Within r²SCAN, orthorhombic SrCaPtGa (Amm2) is found to have an energy of formation of -0.76 eV/atom.
Zr2AgAu (P4mm) was studied in r²SCAN, where its energy of formation equals -0.37 eV/atom.